DFT results

Formula; Symmetry; System; Functional; Remark; Result
DyNiC2; Amm2; -; r2SCAN meta-GGA; -; formation enthalpy -0.4 eV/atom
PaRu; Pm-3m; (210) surface; GGA-PBE; perhaps lowered by a distortion; surface energy per unit area 1.1 J/m2
CaRhSi; P2_13; (211) face; r2SCAN meta-GGA; -; surface energy per unit area 1.1 J/m2
AcMgSi; P4/nmm; (001) face; r2SCAN meta-GGA; -; surface energy per unit area 0.8 J/m2
Pt6Sb2P; I4/mmm; -; GGA-PBE; -; average volume per atom 18 Å^3/atom
AcTe; Fm-3m; (100) face; r2SCAN+rVV10; -; WF 2.6 eV
KMoO2(PO4); Fddd; -; r2SCAN meta-GGA; -; "self-trapping energy EST for electrons 0.87 eV; depth of the electron polaron state below the conduction band minimum 1.93 eV; energy level below the CBM of an electron self-trapped on Mo 1.93 eV"
CaAgAl2; Cmcm; -; r2SCAN meta-GGA; -; average volume per atom 20 Å^3/atom
La2Ir3Ga; R-3m; (0001) surface; r2SCAN meta-GGA; -; WF 2.6 eV
Ba3Cd2Zn4O9; Immm; -; r2SCAN meta-GGA; -; net spin moment 0.0 μ_B/atom
monoclinic NiCo2Se4; C2/m; -; r2SCAN meta-GGA; -; formation enthalpy -0.3 eV/atom
CoSi2 on Si, type B, 2/3 As in plane 2, doped to 3 × 10²⁰ cm⁻³; -; -; LDA; -; "electron barrier height -0.118 eV; interfacial work of separation 2.74 J/m2; depth of EF in the slab's own bands 0.12 eV; base-10 logarithm of the contact resistivity to n-type material -9.47 Ω cm²"